Computed values

Task: estimate the HSE06 hybrid DFT result for Ga on As's site near the interface of HfO2 on GaAs(110) (5.2 Å into the GaAs from interface 1, the upper (110) face of GaAs against HfO2, at a site bonded to 4 Ga) (remark: one site in one model; one charge is only metastable; its depth differs with its charge; this method missed its lab check; includes rebonding).
Answer: defect transition level above the valence band of GaAs for charge +2 → +1, without lattice relaxation after the transition 0.67 eV, Franck-Condon relaxation energy in charge state +1 after the vertical transition from +2 0.78 eV and configuration-coordinate difference ΔQ between the +2 and +1 charge states 11.1 amu^½ Å

Task: estimate the HSE06 hybrid DFT result for interstitial hydrogen near the interface of an Al2O3 layer on As-terminated GaAs(001) (in GaAs, 1.0 Å from interface 2 (lower As-terminated GaAs(001) face/Al2O3), bonded to 1 As for q = +1 and 1 As for q = -1) (remark: one site in one model; a metastable level; this method missed its lab check; includes rebonding).
Answer: defect transition level above the valence band of GaAs for charge 0 → +1, without lattice relaxation after the transition 0.22 eV, Franck-Condon relaxation energy in charge state +1 after the vertical transition from 0 0.87 eV and configuration-coordinate difference ΔQ between the +1 and 0 charge states 15.9 amu^½ Å